Relaxed structures from a DFT study of B on C's site next to Ga on Si's site in SiC (P63mc)

They can include metastable forms and reference structures, such as a clean host or a free molecule. Learned potentials proposed many of the starting structures, and made any amorphous part.

A periodic cell (BC199GaSi199), relaxed in r2SCAN:
400
Lattice="15.3893 0 0 -7.6947 13.3275 0 0 0 20.1545" pbc="T T T"
Si 3.081 0.005 -0.002
Si 6.159 0.003 -0.001
Si 9.23 0.003 -0.001
Si 12.308 0.005 -0.002
Si -1.539 7.995 -0.001
Si 1.538 7.995 -0.001
Si 7.694 8.005 0
Si -3.076 10.664 0.001
Si 0 10.662 0
Si 3.075 10.664 0.001
C 1.64 2.685 1.834
C 13.748 2.685 1.834
B 7.694 13.091 1.801
C 3.131 0.004 1.893
C 6.17 0 1.889
C 9.218 0 1.889
C 12.258 0.004 1.893
C 4.643 2.67 1.886
C 7.694 2.67 1.888
C 10.745 2.67 1.886
C 0 5.316 1.887
C 3.09 5.335 1.883
C 6.159 5.338 1.887
C 9.229 5.338 1.887
C 12.299 5.335 1.883
C -4.616 7.994 1.887
C -1.537 7.99 1.889
C 1.537 7.99 1.889
C 4.616 7.994 1.887
C 7.694 8.005 1.892
C -6.146 10.645 1.889
C 6.145 10.645 1.889
C -3.069 10.66 1.892
C 0 10.658 1.89
C 3.069 10.66 1.892
Si 3.112 1.782 2.518
Si 6.167 1.778 2.519
Si 9.222 1.778 2.519
Si 12.277 1.782 2.518
Si -1.554 4.441 2.514
Si 1.553 4.441 2.514
Si 4.627 4.442 2.518
Si 7.694 4.445 2.519
Si 10.762 4.442 2.518
Si -3.076 7.107 2.522
Si 0 7.097 2.519
Si 3.075 7.107 2.522
Si 6.157 7.111 2.521
Si 9.231 7.111 2.521
Si -4.601 9.767 2.528
Si -1.534 9.767 2.521
Si 1.534 9.767 2.521
Si 4.6 9.767 2.528
Si 7.694 9.782 2.531
Si -3.05 12.439 2.523
Si 0 12.436 2.521
Si 3.049 12.439 2.523
Ga 0 1.918 2.576
Si -6.061 12.435 2.577
Si 6.061 12.435 2.577
C 3.085 1.772 4.419
C 6.159 1.775 4.417
C 9.23 1.775 4.417
C 12.304 1.772 4.419
C -1.541 4.428 4.413
C 1.54 4.428 4.413
C 4.619 4.44 4.415
C 7.694 4.442 4.415
C 10.769 4.44 4.415
C -3.077 7.101 4.416
C 0 7.098 4.415
C 3.076 7.101 4.416
C 6.156 7.108 4.417
C 9.233 7.108 4.417
C -4.612 9.767 4.42
C -1.537 9.767 4.417
C 1.536 9.767 4.417
C 4.611 9.767 4.42
C 7.694 9.779 4.424
C -3.069 12.435 4.421
C 0 12.434 4.418
C 3.068 12.435 4.421
C 0 1.759 4.525
C -6.13 12.429 4.459
C 6.129 12.429 4.459
Si 4.62 2.663 5.041
Si 7.694 2.665 5.04
Si 10.768 2.663 5.041
Si 0 5.318 5.036
Si 3.078 5.322 5.038
Si 6.156 5.33 5.039
Si 9.232 5.33 5.039
Si 12.311 5.322 5.038
Si -1.538 7.989 5.04
Si 1.537 7.989 5.04
Si 4.614 7.991 5.042
Si 7.694 7.997 5.042
Si 10.774 7.991 5.042
Si -3.073 10.658 5.043
Si 0 10.658 5.041
Si 3.072 10.658 5.043
Si -1.535 13.326 5.043
Si 1.534 13.326 5.043
Si 1.548 2.651 5.061
Si 13.841 2.651 5.061
Si -6.148 10.654 5.056
Si 6.148 10.654 5.056
Si -4.601 13.326 5.059
Si 4.601 13.326 5.059
Si 7.694 13.31 5.061
C 3.085 -0.001 6.943
C 12.304 -0.001 6.943
C 1.547 2.663 6.947
C 4.62 2.664 6.931
C 7.694 2.665 6.93
C 10.769 2.664 6.931
C 13.842 2.663 6.947
C 0 5.324 6.926
C 3.078 5.326 6.928
C 6.156 5.33 6.929
C 9.233 5.33 6.929
C 12.311 5.326 6.928
C -1.538 7.992 6.928
C 1.538 7.992 6.928
C 4.615 7.992 6.93
C 7.694 7.994 6.931
C 10.773 7.992 6.93
C -3.076 10.659 6.931
C 0 10.659 6.929
C 3.076 10.659 6.931
C 6.153 10.653 6.941
C 9.235 10.653 6.941
C -1.537 13.326 6.932
C 1.537 13.326 6.932
C 7.694 13.311 6.949
Si 1.54 0.882 7.568
Si 4.621 0.889 7.566
Si 7.694 0.888 7.561
Si 10.768 0.889 7.566
Si 13.849 0.882 7.568
Si 0 3.548 7.564
Si 3.082 3.552 7.567
Si 6.157 3.553 7.56
Si 9.232 3.553 7.56
Si 12.307 3.552 7.567
Si -1.539 6.214 7.558
Si 1.538 6.214 7.558
Si 4.616 6.216 7.559
Si 7.694 6.217 7.56
Si 10.773 6.216 7.559
Si -3.077 8.881 7.56
Si 0 8.881 7.559
Si 3.076 8.881 7.56
Si 6.154 8.879 7.565
Si 9.235 8.879 7.565
Si -4.615 11.547 7.565
Si -1.538 11.549 7.561
Si 1.537 11.549 7.561
Si 4.614 11.547 7.565
Si 7.694 11.54 7.573
C 1.539 0.886 9.461
C 4.619 0.889 9.46
C 7.694 0.888 9.456
C 10.77 0.889 9.46
C 13.849 0.886 9.461
C 0 3.552 9.458
C 3.081 3.553 9.46
C 6.156 3.554 9.455
C 9.232 3.554 9.455
C 12.308 3.553 9.46
C -1.539 6.217 9.453
C 1.539 6.217 9.453
C 4.616 6.218 9.454
C 7.694 6.218 9.455
C 10.772 6.218 9.454
C -3.078 8.883 9.455
C 0 8.883 9.454
C 3.077 8.883 9.455
C 6.155 8.881 9.458
C 9.234 8.881 9.458
C -4.616 11.548 9.459
C -1.539 11.549 9.456
C 1.538 11.549 9.456
C 4.615 11.548 9.459
C 7.694 11.544 9.464
Si 6.157 -0.001 10.079
Si 9.232 -0.001 10.079
Si 1.54 2.664 10.079
Si 4.619 2.665 10.08
Si 7.694 2.665 10.078
Si 10.77 2.665 10.08
Si 13.849 2.664 10.079
Si -3.079 5.33 10.078
Si 0 5.329 10.077
Si 3.078 5.33 10.078
Si 6.156 5.33 10.078
Si 9.233 5.33 10.078
Si -4.616 7.994 10.078
Si -1.539 7.994 10.077
Si 1.538 7.994 10.077
Si 4.616 7.994 10.078
Si 7.694 7.994 10.08
Si -6.155 10.658 10.081
Si -3.077 10.66 10.078
Si 0 10.66 10.078
Si 3.076 10.66 10.078
Si 6.154 10.658 10.081
Si -4.615 13.326 10.08
Si 4.615 13.326 10.08
Si 7.694 13.324 10.081
C 0 -0.001 11.968
C 3.079 -0.001 11.967
C 6.157 -0.001 11.967
C 9.232 -0.001 11.967
C 12.31 -0.001 11.967
C -1.54 2.666 11.966
C 1.539 2.666 11.966
C 4.618 2.666 11.968
C 7.694 2.666 11.966
C 10.771 2.666 11.968
C -3.079 5.332 11.966
C 0 5.332 11.964
C 3.078 5.332 11.966
C 6.156 5.332 11.966
C 9.233 5.332 11.966
C -4.617 7.996 11.967
C -1.539 7.996 11.966
C 1.538 7.996 11.966
C 4.616 7.996 11.967
C 7.694 7.996 11.968
C -6.155 10.661 11.969
C -3.077 10.661 11.966
C 0 10.661 11.967
C 3.076 10.661 11.966
C 6.154 10.661 11.969
Si 0 1.778 12.594
Si 3.079 1.778 12.595
Si 6.156 1.777 12.596
Si 9.232 1.777 12.596
Si 12.31 1.778 12.595
Si -1.539 4.444 12.594
Si 1.539 4.444 12.594
Si 4.617 4.443 12.596
Si 7.694 4.443 12.596
Si 10.772 4.443 12.596
Si -3.078 7.109 12.596
Si 0 7.108 12.596
Si 3.077 7.109 12.596
Si 6.155 7.108 12.597
Si 9.234 7.108 12.597
Si -4.616 9.773 12.596
Si -1.539 9.773 12.597
Si 1.538 9.773 12.597
Si 4.615 9.773 12.596
Si 7.694 9.773 12.597
Si -6.155 12.439 12.595
Si -3.076 12.438 12.596
Si 0 12.438 12.597
Si 3.076 12.438 12.596
Si 6.155 12.439 12.595
C 0 1.781 14.486
C 3.079 1.779 14.488
C 6.157 1.777 14.49
C 9.232 1.777 14.49
C 12.31 1.779 14.488
C -1.54 4.447 14.487
C 1.539 4.447 14.487
C 4.617 4.445 14.491
C 7.694 4.444 14.491
C 10.772 4.445 14.491
C -3.078 7.111 14.491
C 0 7.11 14.491
C 3.078 7.111 14.491
C 6.155 7.11 14.492
C 9.233 7.11 14.492
C -4.615 9.775 14.49
C -1.539 9.774 14.492
C 1.538 9.774 14.492
C 4.615 9.775 14.49
C 7.694 9.776 14.491
C -6.155 12.441 14.488
C -3.075 12.439 14.489
C 0 12.439 14.492
C 3.075 12.439 14.489
C 6.154 12.441 14.488
Si 0 0.004 15.106
Si 3.081 0.001 15.108
Si 6.156 0.001 15.114
Si 9.232 0.001 15.114
Si 12.307 0.001 15.108
Si -1.54 2.671 15.106
Si 1.539 2.671 15.106
Si 4.618 2.667 15.111
Si 7.694 2.667 15.113
Si 10.77 2.667 15.111
Si -3.079 5.335 15.111
Si 0 5.334 15.112
Si 3.078 5.335 15.111
Si 6.156 5.333 15.114
Si 9.233 5.333 15.114
Si -4.617 7.999 15.114
Si -1.539 7.998 15.115
Si 1.539 7.998 15.115
Si 4.616 7.999 15.114
Si 7.694 7.999 15.114
Si -6.154 10.664 15.109
Si -3.077 10.663 15.114
Si 0 10.663 15.116
Si 3.076 10.663 15.114
Si 6.153 10.664 15.109
C 0 0.007 16.994
C 3.085 0.001 16.992
C 6.157 0.002 17.003
C 9.232 0.002 17.003
C 12.304 0.001 16.992
C -1.542 2.675 16.989
C 1.542 2.675 16.989
C 4.621 2.668 16.997
C 7.694 2.668 17.002
C 10.768 2.668 16.997
C -3.08 5.338 16.998
C 0 5.334 17.001
C 3.079 5.338 16.998
C 6.156 5.335 17.003
C 9.232 5.335 17.003
C -4.617 8.001 17.004
C -1.539 7.999 17.004
C 1.539 7.999 17.004
C 4.617 8.001 17.004
C 7.694 8.001 17.004
C -6.152 10.665 16.997
C -3.077 10.664 17.004
C 0 10.663 17.005
C 3.076 10.664 17.004
C 6.151 10.665 16.997
Si 1.551 0.899 17.608
Si 4.619 0.892 17.631
Si 7.694 0.891 17.633
Si 10.77 0.892 17.631
Si 13.838 0.899 17.608
Si 0 3.556 17.627
Si 3.085 3.561 17.622
Si 6.157 3.558 17.632
Si 9.232 3.558 17.632
Si 12.304 3.561 17.622
Si -1.54 6.221 17.632
Si 1.539 6.221 17.632
Si 4.618 6.224 17.632
Si 7.694 6.224 17.634
Si 10.771 6.224 17.632
Si -3.078 8.888 17.635
Si 0 8.886 17.635
Si 3.077 8.888 17.635
Si 6.155 8.89 17.633
Si 9.234 8.89 17.633
Si -4.615 11.555 17.631
Si -1.538 11.553 17.635
Si 1.538 11.553 17.635
Si 4.615 11.555 17.631
Si 7.694 11.55 17.61
C 1.562 0.905 19.488
C 4.621 0.892 19.528
C 7.694 0.893 19.528
C 10.768 0.892 19.528
C 13.827 0.905 19.488
C 0 3.552 19.524
C 3.093 3.565 19.509
C 6.159 3.56 19.527
C 9.229 3.56 19.527
C 12.296 3.565 19.509
C -1.54 6.219 19.529
C 1.539 6.219 19.529
C 4.62 6.226 19.527
C 7.694 6.227 19.53
C 10.769 6.226 19.527
C -3.077 8.887 19.531
C 0 8.885 19.531
C 3.076 8.887 19.531
C 6.155 8.892 19.53
C 9.234 8.892 19.53
C 7.694 11.536 19.503
C -4.615 11.556 19.53
C -1.538 11.552 19.531
C 1.537 11.552 19.531
C 4.614 11.556 19.53
Si 0 0.035 20.052
Si 1.558 2.674 20.129
Si 4.623 2.671 20.149
Si 10.766 2.671 20.149
Si 13.831 2.674 20.129
Si 0 5.326 20.149
Si 3.083 5.333 20.145
Si 12.306 5.333 20.145
Si 7.694 2.67 20.152
Si 6.157 5.336 20.152
Si 9.232 5.336 20.152
Si -4.617 8.001 20.151
Si 4.616 8.001 20.151
Si -6.154 10.671 20.151
Si 6.153 10.671 20.151

A periodic cell (BC199GaSi199, charge -1, net moment 1 μB), relaxed in r2SCAN:
400
Lattice="15.3893 0 0 -7.6947 13.3275 0 0 0 20.1545" pbc="T T T"
Si 3.075 0.006 0.004
Si 6.156 0.003 0.001
Si 9.232 0.003 0.001
Si 12.314 0.006 0.004
Si 7.694 2.669 -0.001
Si 0 5.324 0.001
Si 6.157 5.335 -0.002
Si 9.232 5.335 -0.002
Si -4.618 7.999 0
Si -1.539 7.995 0.001
Si 1.539 7.995 0.001
Si 4.618 7.999 0
Si 7.694 8.003 0.001
Si -6.159 10.67 0.003
Si -3.079 10.665 0.002
Si 0 10.662 0.001
Si 3.079 10.665 0.002
Si 6.158 10.67 0.003
C 1.641 2.709 1.843
C 13.748 2.709 1.844
B 7.694 13.194 1.841
C 3.122 0.002 1.894
C 6.168 0 1.889
C 9.221 0 1.889
C 12.266 0.002 1.894
C 4.641 2.669 1.887
C 7.694 2.668 1.888
C 10.748 2.669 1.887
C 0 5.322 1.889
C 3.089 5.343 1.886
C 6.159 5.336 1.888
C 9.23 5.336 1.888
C 12.3 5.343 1.886
C -4.614 7.992 1.889
C -1.538 7.993 1.89
C 1.537 7.993 1.89
C 4.613 7.992 1.889
C 7.694 8.001 1.891
C -6.137 10.638 1.892
C 6.137 10.638 1.892
C -3.071 10.659 1.892
C 0 10.659 1.89
C 3.071 10.659 1.892
Si 3.096 1.784 2.513
Si 6.163 1.778 2.518
Si 9.226 1.778 2.518
Si 12.292 1.784 2.513
Si -1.556 4.437 2.51
Si 1.555 4.437 2.51
Si 4.622 4.443 2.516
Si 7.694 4.444 2.517
Si 10.767 4.443 2.516
Si -3.079 7.107 2.519
Si 0 7.098 2.518
Si 3.079 7.107 2.519
Si 6.156 7.111 2.518
Si 9.232 7.111 2.518
Si -4.609 9.765 2.521
Si -1.537 9.769 2.519
Si 1.536 9.769 2.519
Si 4.609 9.765 2.521
Si 7.694 9.784 2.523
Si -3.061 12.442 2.52
Si 0 12.438 2.52
Si 3.06 12.442 2.52
Ga 0 1.852 2.553
Si -6.099 12.43 2.551
Si 6.098 12.43 2.551
C 3.081 1.774 4.418
C 6.158 1.776 4.416
C 9.231 1.776 4.416
C 12.308 1.774 4.418
C -1.541 4.434 4.414
C 1.541 4.434 4.414
C 4.618 4.441 4.415
C 7.694 4.442 4.415
C 10.77 4.441 4.415
C -3.077 7.104 4.416
C 0 7.102 4.415
C 3.077 7.104 4.416
C 6.156 7.108 4.416
C 9.233 7.108 4.416
C -4.613 9.768 4.419
C -1.537 9.769 4.417
C 1.537 9.769 4.417
C 4.612 9.768 4.419
C 7.694 9.777 4.422
C -3.071 12.436 4.419
C 0 12.436 4.417
C 3.07 12.436 4.419
C 0 1.772 4.536
C -6.134 12.428 4.452
C 6.133 12.428 4.452
Si 4.615 2.663 5.037
Si 7.694 2.665 5.038
Si 10.774 2.663 5.037
Si 0 5.32 5.032
Si 3.075 5.324 5.036
Si 6.155 5.33 5.037
Si 9.234 5.33 5.037
Si 12.314 5.324 5.036
Si -4.615 7.993 5.039
Si -1.538 7.991 5.037
Si 1.537 7.991 5.037
Si 4.614 7.993 5.039
Si 7.694 8 5.038
Si -6.15 10.66 5.048
Si -3.076 10.66 5.038
Si 0 10.659 5.038
Si 3.076 10.66 5.038
Si 6.149 10.66 5.048
Si -4.61 13.326 5.049
Si -1.537 13.326 5.039
Si 1.537 13.326 5.039
Si 4.61 13.326 5.049
Si 7.694 13.32 5.048
Si 1.538 2.655 5.057
Si 13.851 2.655 5.057
C 3.084 0.001 6.94
C 6.157 0 6.931
C 9.232 0 6.931
C 12.305 0.001 6.94
C 1.549 2.667 6.949
C 4.619 2.665 6.931
C 7.694 2.665 6.929
C 10.77 2.665 6.931
C 13.84 2.667 6.949
C 0 5.326 6.927
C 3.079 5.328 6.929
C 6.156 5.33 6.928
C 9.233 5.33 6.928
C 12.31 5.328 6.929
C -1.539 7.993 6.928
C 1.538 7.993 6.928
C 4.616 7.993 6.93
C 7.694 7.994 6.93
C 10.773 7.993 6.93
C -3.077 10.66 6.93
C 0 10.66 6.929
C 3.076 10.66 6.93
C 6.154 10.654 6.939
C 9.235 10.654 6.939
C 7.694 13.313 6.948
Si 1.538 0.885 7.564
Si 4.618 0.889 7.562
Si 7.694 0.888 7.559
Si 10.771 0.889 7.562
Si 13.851 0.885 7.564
Si 0 3.549 7.562
Si 3.081 3.553 7.566
Si 6.156 3.553 7.558
Si 9.233 3.553 7.558
Si 12.308 3.553 7.566
Si -1.539 6.215 7.556
Si 1.538 6.215 7.556
Si 4.616 6.217 7.557
Si 7.694 6.218 7.557
Si 10.773 6.217 7.557
Si -3.078 8.883 7.557
Si 0 8.882 7.557
Si 3.077 8.883 7.557
Si 6.155 8.881 7.562
Si 9.234 8.881 7.562
Si -4.617 11.549 7.561
Si -1.539 11.55 7.558
Si 1.538 11.55 7.558
Si 4.616 11.549 7.561
Si 7.694 11.544 7.568
C 1.54 0.887 9.461
C 4.619 0.889 9.458
C 7.694 0.889 9.455
C 10.77 0.889 9.458
C 13.849 0.887 9.461
C 0 3.553 9.459
C 3.082 3.555 9.461
C 6.156 3.554 9.455
C 9.232 3.554 9.455
C 12.307 3.555 9.461
C -1.539 6.218 9.454
C 1.539 6.218 9.454
C 4.617 6.219 9.454
C 7.694 6.218 9.454
C 10.772 6.219 9.454
C -3.078 8.884 9.454
C 0 8.884 9.454
C 3.077 8.884 9.454
C 6.155 8.882 9.458
C 9.234 8.882 9.458
C -4.616 11.549 9.458
C -1.539 11.55 9.455
C 1.538 11.55 9.455
C 4.616 11.549 9.458
C 7.694 11.545 9.463
Si 3.078 -0.001 10.078
Si 6.156 0 10.078
Si 9.233 0 10.078
Si 12.31 -0.001 10.078
Si 1.54 2.665 10.078
Si 4.618 2.666 10.08
Si 7.694 2.666 10.077
Si 10.77 2.666 10.08
Si 13.849 2.665 10.078
Si -3.079 5.331 10.078
Si 0 5.33 10.076
Si 3.078 5.331 10.078
Si 6.156 5.331 10.076
Si 9.233 5.331 10.077
Si -4.617 7.995 10.077
Si -1.539 7.995 10.076
Si 1.539 7.995 10.076
Si 4.616 7.995 10.077
Si 7.694 7.995 10.078
Si -6.156 10.659 10.079
Si -3.078 10.661 10.077
Si 0 10.661 10.076
Si 3.077 10.661 10.077
Si 6.155 10.659 10.08
Si 7.694 13.325 10.079
C 0 0 11.967
C 3.079 0 11.967
C 6.156 0 11.966
C 9.232 0 11.966
C 12.31 0 11.967
C -1.54 2.666 11.966
C 1.539 2.666 11.966
C 4.618 2.666 11.968
C 7.694 2.666 11.966
C 10.771 2.666 11.968
C -3.079 5.333 11.967
C 0 5.332 11.965
C 3.078 5.333 11.967
C 6.156 5.332 11.966
C 9.233 5.332 11.966
C -4.617 7.996 11.966
C -1.539 7.997 11.966
C 1.538 7.997 11.966
C 4.616 7.996 11.966
C 7.694 7.996 11.967
C -6.155 10.661 11.968
C -3.077 10.661 11.966
C 0 10.662 11.966
C 3.076 10.661 11.966
C 6.154 10.661 11.968
Si 0 1.778 12.595
Si 3.078 1.777 12.596
Si 6.156 1.777 12.597
Si 9.233 1.777 12.597
Si 12.311 1.777 12.596
Si -1.539 4.444 12.595
Si 1.539 4.444 12.595
Si 4.617 4.443 12.597
Si 7.694 4.443 12.597
Si 10.772 4.443 12.597
Si -3.078 7.109 12.597
Si 0 7.108 12.597
Si 3.077 7.109 12.597
Si 6.155 7.109 12.597
Si 9.234 7.109 12.597
Si -4.616 9.773 12.596
Si -1.539 9.773 12.597
Si 1.538 9.773 12.597
Si 4.615 9.773 12.596
Si 7.694 9.774 12.597
Si -6.156 12.439 12.596
Si -3.077 12.438 12.596
Si 0 12.439 12.597
Si 3.076 12.438 12.596
Si 6.155 12.439 12.596
C 0 1.78 14.487
C 3.079 1.778 14.489
C 6.157 1.777 14.49
C 9.232 1.777 14.49
C 12.31 1.778 14.489
C -1.539 4.446 14.488
C 1.539 4.446 14.488
C 4.617 4.444 14.491
C 7.694 4.444 14.491
C 10.772 4.444 14.491
C -3.078 7.111 14.491
C 0 7.11 14.492
C 3.077 7.111 14.491
C 6.155 7.11 14.492
C 9.233 7.11 14.492
C -4.615 9.774 14.49
C -1.539 9.774 14.492
C 1.538 9.774 14.492
C 4.614 9.774 14.49
C 7.694 9.775 14.491
C -6.155 12.44 14.488
C -3.076 12.439 14.489
C 0 12.439 14.492
C 3.075 12.439 14.489
C 6.154 12.44 14.488
Si 0 0.002 15.112
Si 3.08 0 15.111
Si 6.156 0 15.116
Si 9.233 0 15.116
Si 12.309 0 15.111
Si -1.539 2.669 15.111
Si 1.539 2.669 15.111
Si 4.618 2.666 15.113
Si 7.694 2.666 15.115
Si 10.771 2.666 15.113
Si -3.078 5.334 15.113
Si 0 5.333 15.115
Si 3.077 5.334 15.113
Si 6.155 5.333 15.115
Si 9.233 5.333 15.115
Si -4.617 7.999 15.116
Si -1.539 7.998 15.116
Si 1.538 7.998 15.116
Si 4.616 7.999 15.116
Si 7.694 7.999 15.116
Si -6.154 10.663 15.112
Si -3.077 10.663 15.116
Si 0 10.663 15.117
Si 3.077 10.663 15.116
Si 6.153 10.663 15.112
C 0 0.004 16.995
C 3.083 0 16.994
C 6.157 0.001 17.003
C 9.232 0.001 17.003
C 12.306 0 16.994
C -1.541 2.673 16.992
C 1.541 2.673 16.992
C 4.62 2.667 16.998
C 7.694 2.667 17.002
C 10.769 2.667 16.998
C -3.079 5.337 16.998
C 0 5.333 17.002
C 3.079 5.337 16.998
C 6.156 5.334 17.003
C 9.233 5.334 17.003
C -4.617 7.999 17.003
C -1.539 7.998 17.005
C 1.539 7.998 17.005
C 4.616 7.999 17.003
C 7.694 8 17.003
C -6.152 10.663 16.995
C -3.077 10.664 17.004
C 0 10.663 17.005
C 3.077 10.664 17.004
C 6.151 10.663 16.995
Si 1.547 0.896 17.621
Si 4.617 0.89 17.635
Si 7.694 0.89 17.635
Si 10.772 0.89 17.635
Si 13.842 0.896 17.621
Si 0 3.554 17.634
Si 3.082 3.559 17.627
Si 6.156 3.556 17.634
Si 9.233 3.556 17.634
Si 12.306 3.559 17.627
Si -1.539 6.22 17.636
Si 1.539 6.22 17.636
Si 4.617 6.223 17.634
Si 7.694 6.223 17.635
Si 10.772 6.223 17.634
Si -3.078 8.887 17.637
Si 0 8.886 17.637
Si 3.078 8.887 17.637
Si 6.155 8.889 17.636
Si 9.234 8.889 17.636
Si 7.694 11.547 17.62
Si -4.618 11.554 17.635
Si -1.539 11.552 17.637
Si 1.539 11.552 17.637
Si 4.617 11.554 17.635
C 1.558 0.903 19.494
C 4.62 0.891 19.529
C 7.694 0.891 19.529
C 10.768 0.891 19.529
C 13.831 0.903 19.494
C 0 3.552 19.527
C 3.091 3.564 19.511
C 6.159 3.558 19.527
C 9.23 3.558 19.527
C 12.297 3.564 19.511
C -1.54 6.219 19.53
C 1.539 6.219 19.53
C 4.619 6.225 19.527
C 7.694 6.225 19.529
C 10.77 6.225 19.527
C -3.077 8.887 19.531
C 0 8.885 19.532
C 3.077 8.887 19.531
C 6.154 8.889 19.53
C 9.234 8.889 19.53
C 7.694 11.535 19.497
C -4.616 11.554 19.531
C -1.538 11.552 19.531
C 1.538 11.552 19.531
C 4.616 11.554 19.531
Si 0 0.016 20.094
Si 1.555 2.67 20.146
Si 13.833 2.67 20.146
Si 4.62 2.67 20.152
Si 10.769 2.67 20.152
Si 3.082 5.332 20.151
Si 12.307 5.332 20.151
